{"compound": "clean Ru(0001) surface", "system": "reaction Hf(NMe2)4 → C8H23HfN4* + H* (by C-H scission; Hf(NMe2)4 = tetrakis(dimethylamido)hafnium) at a full inhibitor layer of 1,3-dimethylimidazol-2-ylidene (bound by IMe → C5H7N2* + ½ H2; 3.8 per nm²), slab cell with a surface area of 1.57 nm²", "method": "r2SCAN+rVV10", "QTAIM charge of the reacting Ru atom at the transition state [e]": 0.01, "QTAIM charge of the reacting C atom at the transition state [e]": 0.45, "QTAIM charge of the reacting H atom at the transition state [e]": -0.17}